First-principles data

1. FeScTaO5 (Cmc2_1): r2SCAN+U ΔEf -3.01 eV atom⁻¹
2. Mo7C2 (P2_1): r²SCAN ΔEf 0.05 eV atom⁻¹
3. Pd5CuTe (P4/mmm): r²SCAN ΔEf -0.19 eV atom⁻¹
4. Nb6Mn6BeSi3As2 (P321): r²SCAN ΔEf -0.52 eV atom⁻¹
5. Ga2HfO5 (P2/m): r²SCAN ΔEf -2.69 eV atom⁻¹
6. Ni3FeGaTcO8 (R3m): r2SCAN+U ΔEf -1.62 eV atom⁻¹
7. Ba3Mo4N8 (Cm), non-spin-polarized: r²SCAN ΔEf -0.71 eV atom⁻¹
8. Sr8Co3MnGa4As4O12 (P-42m): r²SCAN ΔEf -2.06 eV atom⁻¹
9. Cu3NbO4 (P2/c): r²SCAN ΔEf -1.43 eV atom⁻¹
10. MgReN3 (Ama2): r²SCAN ΔEf -0.32 eV atom⁻¹
11. ScSbS3 (P2_1/m): r2SCAN+rVV10 ΔEf -1.23 eV atom⁻¹
12. MgHg2Se3 (Imm2): r2SCAN+rVV10 ΔEf -0.62 eV atom⁻¹
13. Bi2Sb2TeSe5 (P2_1/m): r2SCAN+rVV10 ΔEf -0.32 eV atom⁻¹
14. ZnGeC (P-3m1): r²SCAN ΔEf 0.36 eV atom⁻¹
15. Fe2NbSb (P-4m2): r2SCAN+rVV10 ΔEf -0.13 eV atom⁻¹
16. Au2Ga (Pnma): r²SCAN ΔEf -0.18 eV atom⁻¹